We ran WC on AuIr2Ti (P4/mmm, tetragonal) and found that its density of states within about 0.2 eV of the Fermi level is 0.691 states/eV per atom and its mean Fermi velocity is 3.528 10⁵ m/s.

We ran PBEsol on Au2Sc3Mg3 (P-62m, hexagonal) and found that its density of states within about 0.2 eV of the Fermi level is 0.806 states/eV per atom, its shear modulus (Hill average) is 21.20 GPa, its Young's modulus (Hill average) is 58.03 GPa, its elastic constant C11 is 110.4 GPa, its elastic constant C12 is 63.36 GPa and its elastic constant C13 is 54.03 GPa.

We ran HSE06 on AuTa4 (I4/m, tetragonal) and found that its density of states within about 0.2 eV of the Fermi level is 0.684 states/eV per atom, its shear modulus (Hill average) is 60.83 GPa, its Young's modulus (Hill average) is 166.0 GPa, its elastic constant C11 is 284.0 GPa, its elastic constant C12 is 132.7 GPa and its elastic constant C13 is 185.2 GPa.

We ran PBEsol on Au2Ta (P63/mmc, hexagonal) (in the TaRh2 lattice) and found that its density of states within about 0.2 eV of the Fermi level is 0.540 states/eV per atom.

We ran HSE06 on Pd5Ge (C2/m, monoclinic) and found that its density of states within about 0.2 eV of the Fermi level is 0.369 states/eV per atom.

We ran HSE06 on ZrRuNiIn (F-43m) and found that its density of states within about 0.2 eV of the Fermi level is 0.613 states/eV per atom and its mean Fermi velocity is 4.479 10⁵ m/s.

When MnTi3Mo2 (R-3m, rhombohedral) is calculated with HSE06 (remark: doubtful: the k-mesh, or the interpolation on it, may be too coarse), the density of states within about 0.2 eV of the Fermi level is 0.606 states/eV per atom.

When ScTiNi4Al2 (P4/mmm) is calculated with vdW-DF3-opt2, the density of states within about 0.2 eV of the Fermi level is 0.666 states/eV per atom.

We ran PBEsol on GaInS2 (I4/mcm, tetragonal) (in the InAlS2 lattice) and found that its density of states within about 0.2 eV of the Fermi level is 0.064 states/eV per atom.

We ran vdW-DF-cx on AlB2-type ZrB2 (P6/mmm) and found that its density of states within about 0.2 eV of the Fermi level is 0.103 states/eV per atom.

We ran HSE06 on CdZnBa2 (Fm-3m, cubic) and found that its density of states within about 0.2 eV of the Fermi level is 0.649 states/eV per atom and its mean Fermi velocity is 5.561 10⁵ m/s.

When Al2Ir3Ta (P4/mmm, tetragonal) is calculated with revTPSS, the density of states within about 0.2 eV of the Fermi level is 0.259 states/eV per atom.

When inverse Heusler CoFe2Si (F-43m, cubic) (under biaxial strain of -0.75% in the (001) plane) is calculated with r2SCAN, the density of states within about 0.2 eV of the Fermi level is 0.501 states/eV per atom, the mean Fermi velocity is 3.921 10⁵ m/s, the spin polarisation near the Fermi level is -4.07 %, the largest spin moment on one atom is 2.825 μB, the energy relative to the unstrained cell is 0.833 meV/atom and the mean in-plane stress, positive in tension is -1.935 GPa.

When Heusler ScPd2Sn (Fm-3m) (+3% uniaxial strain along [001], other dimensions held) is calculated with SCAN+rVV10, the density of states within about 0.2 eV of the Fermi level is 0.445 states/eV per atom, the mean Fermi velocity is 5.368 10⁵ m/s, the energy relative to the unstrained cell is 7.037 meV/atom and the uniaxial stress, positive in tension is 4.250 GPa.

When In2Se (P-3m1, trigonal) is calculated with PBEsol, the density of states within about 0.2 eV of the Fermi level is 0.311 states/eV per atom and the mean Fermi velocity is 8.531 10⁵ m/s.

When Ta2Y2GeSi (P4mm, tetragonal) is calculated with PBEsol, the density of states within about 0.2 eV of the Fermi level is 0.985 states/eV per atom, the elastic constant C11 is 143.3 GPa, the elastic constant C12 is 144.3 GPa, the elastic constant C13 is 68.26 GPa, the elastic constant C33 is 199.5 GPa and the elastic constant C44 is 66.98 GPa.

When SnCu2Ag (I-4m2, tetragonal) (in the AgCu2Al lattice) is calculated with r2SCAN+SOC, the density of states within about 0.2 eV of the Fermi level is 0.222 states/eV per atom and the mean Fermi velocity is 11.21 10⁵ m/s.

When RhTi2 (I4/mmm, tetragonal) is calculated with PBEsol, the density of states within about 0.2 eV of the Fermi level is 0.467 states/eV per atom, the mean Fermi velocity is 4.181 10⁵ m/s, the shear modulus (Hill average) is 91.18 GPa, the Young's modulus (Hill average) is 233.4 GPa, the elastic constant C11 is 303.4 GPa and the elastic constant C12 is 118.9 GPa.

We ran rev-vdW-DF2 on β-MoB (Cmcm, orthorhombic) (under biaxial strain of -1.6% in the (001) plane) and found that its density of states within about 0.2 eV of the Fermi level is 0.430 states/eV per atom, its mean Fermi velocity is 6.012 10⁵ m/s, its energy relative to the unstrained cell is 10.33 meV/atom and its mean in-plane stress, positive in tension is -10.07 GPa.

When Hf2SbS (R3m, rhombohedral) is calculated with optB86b-vdW, the density of states within about 0.2 eV of the Fermi level is 0.614 states/eV per atom and the mean Fermi velocity is 4.869 10⁵ m/s.

In experiments on unstrained Mn3Si (Heusler type, Fm-3m), the ordered moment is 2 μB (for Mn, Mn I site, approximate). We ran WC on Heusler-type Mn3Si (-3.6% uniaxial deformation along [001], cell otherwise fixed) and found that its density of states within about 0.2 eV of the Fermi level is 1.116 states/eV per atom, its mean Fermi velocity is 1.760 10⁵ m/s, its spin polarisation near the Fermi level is 54.89 % and its largest spin moment on one atom is 1.882 μB.

When Ni5AgSn2 (Amm2) is calculated with rSCAN, the density of states within about 0.2 eV of the Fermi level is 0.589 states/eV per atom.

We ran LDA on SnSi4 (Imma, orthorhombic) (in the GeSi4 lattice) and found that its density of states within about 0.2 eV of the Fermi level is 0.117 states/eV per atom.

We ran r2SCAN on PdNiRh4La2B2 (I4/mmm, tetragonal) (-3% uniaxial deformation along [001]) and found that its density of states within about 0.2 eV of the Fermi level is 0.136 states/eV per atom, its energy relative to the unstrained cell is 9.835 meV/atom and its uniaxial stress, positive in tension is -7.005 GPa.